A sheet of HgSO4 (Pmn21, No. 31) (2 layers) was studied in r²SCAN+rVV10, where its valence band maximum below the vacuum level equals 7.4 eV. The (11-20) surface plane of Ca3SSe2 (P-6m2, No. 187) (6.1 Å film) was studied in HSE06@PBE, where its valence band maximum below the vacuum level equals 5.1 eV. The (10-11) surface plane of TiO2 (P6222, No. 180) (3.9 Å film) was studied in PBE, where its valence band maximum below the vacuum level equals 7.3 eV. When TiO2 (phase not stated) is measured, the ionisation energy is 7.3 eV. The (100) surface of ZrGe2SiO8 (Cmmm) (9.3 Å film) was studied in PBE, where its valence band maximum below the vacuum level equals 6.8 eV. A sheet of HfSSe (P63mc, No. 186) (3 layers) was studied in PBE+D3(BJ) (remark: doubtful), where its valence band maximum below the vacuum level equals 6.0 eV. Within LDA, the (0001) surface plane of α-quartz BeF2 (8.8 Å film) is found to have a valence band maximum below the vacuum level of 9.2 eV. Within PBE+D3, a sheet of SnO is found to have a valence band maximum below the vacuum level of 5.3 eV. The (010) surface plane of sinoite (Si2N2O) (5.5 Å film) was studied in PBEsol+D3, where its valence band maximum below the vacuum level equals 6.4 eV. Within vdW-DF-cx, a sheet of Ga3SeS2 (C2/m) (2 layers) is found to have a valence band maximum below the vacuum level of 5.7 eV. Within HSE06, the (010) surface plane of AlNbO4 (Pbcn, No. 60) (5.6 Å film) is found to have a valence band maximum below the vacuum level of 8.6 eV. Within AM05, the (11-20) surface of Sn4GeSeTe4 (R3m) (4.3 Å film) is found to have a valence band maximum below the vacuum level of 4.4 eV. Within HSE06, a sheet of InTe (P63/mmc) (3 layers) is found to have a valence band maximum below the vacuum level of 5.3 eV. Within PBE, the (010) surface of Sb4Se3Te3 (C2/m) (4.2 Å film) is found to have a valence band maximum below the vacuum level of 5.1 eV. The (110) surface plane of chalcopyrite Ga0.5Al0.5P (9.6 Å film) was studied in PBE, where its valence band maximum below the vacuum level equals 5.6 eV. The (10-10) surface of In5GaP6 (P31m) (6.2 Å film) was studied in PBE, where its valence band maximum below the vacuum level equals 5.4 eV. The (110) surface plane of zincblende CdSe (12.9 Å film) was studied in RPBE, where its valence band maximum below the vacuum level equals 5.5 eV. Measurements on CdSe (phase not stated) find an ionisation energy of 6.62 eV (single crystal, (110) face, 1x1 surface). The (100) surface plane of ordered Ge0.5Si0.5O2 (P-421m, No. 113) (8.6 Å film) was studied in vdW-DF-C09, where its valence band maximum below the vacuum level equals 8.4 eV. Within r2SCAN, the (11-20) surface of YTeCl (P63mc) (4.2 Å film) is found to have a valence band maximum below the vacuum level of 5.9 eV. A sheet of PbO (P4/nmm, No. 129) (2 layers) was studied in LDA, where its valence band maximum below the vacuum level equals 4.6 eV. A sheet of Sc4Sb4Se8TeS3 was studied in PBEsol (remark: doubtful), where its valence band maximum below the vacuum level equals 5.0 eV. Within HSE06@PBE, the (11-20) surface plane of ZnSiN2 (P3m1, No. 156) (9.1 Å film) is found to have a valence band maximum below the vacuum level of 6.1 eV. Within r2SCAN, the (11-20) surface plane of Na2PdC2 (P-3m1, No. 164) (6.7 Å film) is found to have a valence band maximum below the vacuum level of 4.0 eV. Within PBEsol, the (110) surface of BN (F-43m) (12.8 Å film) is found to have a valence band maximum below the vacuum level of 6.7 eV. Within PBE, the (110) surface plane of rocksalt NaCl (10.1 Å film) is found to have a valence band maximum below the vacuum level of 6.2 eV. As measured, NaCl (Fm-3m) has an ionisation energy of 8.54 eV (photoelectric threshold).